NiCo2Fe3 (P4/mmm, No. 123) / PET-OMat-S (machine-learned potential) / lowest optical phonon at the zone centre (negative if imaginary) 138.0 cm⁻¹
Al2AgTi (P4/mmm, No. 123) / DFT-PBEsol / volume 15.7 Å³/atom
Sc3InO6 (R-3, No. 148) / r2SCAN+D3(BJ)-ATM / volume 11.9 Å³/atom
WReS4 (P-6m2), at 1.5 GPa / r2SCAN+rVV10 / density of states within about 0.2 eV of the Fermi level 0.398 states/eV per atom / spin polarisation near the Fermi level 51.62 % / largest spin moment on one atom 0.700 μB
GaAl3B2P6 (Cm), -1.5% biaxial strain in the (100) plane / DFT-PBE / volume 17.1 Å³/atom
Ba2TiSnO6 (Fm-3m), +1.6% biaxial strain in the (001) plane / DFT-PBEsol / volume 13.5 Å³/atom
HgPbS2 (R-3m, No. 166), under 4 GPa pressure / DFT (LDA) / lowest optical phonon at the zone centre (negative if imaginary) 68.01 cm⁻¹
CrTe2, 2D slab, εxx = +1.6%, other strain components zero, x ∥ shortest lattice vector / DFT-PBEsol / net moment 0.79 μB/atom
AlGaNAs (Pmm2, No. 25) / DFT-PBE / longitudinal speed of sound in a polycrystal 5.964 km/s / transverse speed of sound in a polycrystal 3.274 km/s / elastic Debye temperature 426.4 K
PtTiSe2Te2 (P3m1, No. 156), -0.75% (0001) biaxial strain / DFT (LDA) (remark: doubtful: the average over energy may be far from the value at the Fermi level itself, and can even change the other way) / density of states within about 0.4 eV of the Fermi level 0.414 states/eV per atom
CrFeKF6 (Imma, No. 74) / PBE+U / calculated gap between filled and empty bands at the mesh's k-points, which can be wider than the band gap (0 if under 0.1 eV) 2.31 eV
TaTiN2 (P3m1, No. 156), +1.6% (0001) biaxial strain / DFT-r2SCAN / volume 12.8 Å³/atom
PbBi2Se4, sheet, +1% uniaxial strain in its plane, at right angles to a shortest lattice vector / DFT-r2SCAN / mean distance to the nearest neighbour 2.946 Å / height between the outermost atoms 10.56 Å / shortest distance from Pb to its first shell of neighbours 3.060 Å / longest distance from Pb to its first shell of neighbours 3.066 Å / transverse strain in the plane -0.251 %
ZnSnS2 (R3m, No. 160), at the lattice parameters of SnZnSe2 / rev-vdW-DF2 (remark: doubtful) / calculated band gap 0.91 eV
Ni8PdFe2Mn (P4mm, No. 99), -0.75% [001] uniaxial strain / DFT-PBE / lattice constant a 3.616 Å / lattice constant c 10.65 Å / density 8.854 g/cm³ / mean distance to the nearest neighbour 2.509 Å / shortest distance from Pd to its first shell of neighbours 2.557 Å / longest distance from Pd to its first shell of neighbours 2.590 Å
Ba3P (P63/mcm, No. 193), under 4 GPa pressure / r2SCAN+SOC / volume 37.7 Å³/atom
Sc2YN3 (I4/mmm, No. 139) / PET-OMat-S (machine-learned potential) / elastic constant C44 138.9 GPa / Poisson's ratio (Hill average) 0.194 / longitudinal speed of sound in a polycrystal 8.533 km/s / transverse speed of sound in a polycrystal 5.260 km/s / elastic Debye temperature 740.6 K
h-MgO (P63/mmc), -2.4% biaxial strain in the (11-20) plane / SCAN / lowest optical phonon at the zone centre (negative if imaginary) 286.8 cm⁻¹
Fe3Mg3As4 (P-43m, No. 215) / PET-OMat-S (machine-learned potential) (remark: not the ground state) / volume 18.5 Å³/atom
Ge3Si (P3m1) / DFT-HSE06 / calculated smallest direct gap 0.745 eV
hexagonal La2O3 (P-3m1), +2% uniaxial strain along [0001], other dimensions held / DFT-PBE / energy relative to the unstrained cell 2.337 meV/atom / uniaxial stress, positive in tension 2.516 GPa
PbCuLiN2 (P-4m2, No. 115), under 4 GPa pressure / DFT-PBEsol / lattice constant a 3.705 Å / lattice constant c 4.492 Å / density 8.231 g/cm³ / mean distance to the nearest neighbour 2.155 Å / shortest distance from Li to its first shell of neighbours 2.241 Å / longest distance from Li to its first shell of neighbours 2.246 Å
ordered AlP0.25As0.5Sb0.25 (Pm, No. 6) / MACE-MPA-0 (machine-learned potential) / bulk modulus 76 GPa
Al5Cu5Ru2 (R3, No. 146) / AM05 / density of states within about 0.4 eV of the Fermi level 0.441 states/eV per atom